r2SCAN ΔSCF on r2SCAN+rVV10 geometries run on hydroxyl-covered wurtzite-type ZnO(0001) bearing 5.6 bridge-bonded OH groups per square nanometer, surface Zn atom (bonded to 3 O, and to Cl of the adsorbate; 1.3 Å below the adsorbate-free surface's top heavy atom) beside reacted SiMe3Cl (split into C3H9Si (on O) and Cl (on Zn)), coverage = 0.92/nm2 (remark: its lab check passed, but had no case like this; the slab has an unscreened polarization field; the slab's own field lowers the top's lines by roughly 0.2 eV against the substrate's; other products may be lower) finished: Zn 2p3/2 binding energy shift relative to the substrate peak = 0.37 eV, initial-state component of the Zn 2p3/2 binding energy shift with respect to the substrate line = 0.28 eV
PBEsol ΔSCF on r2SCAN+rVV10 geometries run on bare amorphous InGaZnO4, surface Zn atom (bonded to 3 O, and to Cl of the adsorbate; 1.2 Å below the adsorbate-free surface's top heavy atom) beside intact adsorbed SiCl4, coverage 0.86 per nm² (remark: its lab check passed, but had no case like this; one small patch, and a learned potential made the glass; at best metastable, as a reacted form is lower) finished: Zn 2p3/2 binding energy shift relative to the substrate peak = 1.12 eV